Q: What does r2SCAN+rVV10 give for CsPuSnTe3 (space group P21/m)?
A: The electric field gradient Vzz at Cs is -4.86 ×10²¹ V/m², the Cs quadrupolar asymmetry parameter ηQ is 0.20, the magnitude of the Cs quadrupole coupling constant is 0.403 MHz, the position of the highest-frequency peak in the cesium NQR spectrum is 0.086 MHz, the electric field gradient Vzz at Sn is -9.58 ×10²¹ V/m² and the Sn quadrupolar asymmetry parameter ηQ is 0.41.

Task: estimate the r2SCAN meta-GGA result for Sc3Ru3AlGe2 (space group P-62m).
Answer: wavelength of the dip in R(λ) 510 nm and reflectance R(λ_dip) 47 %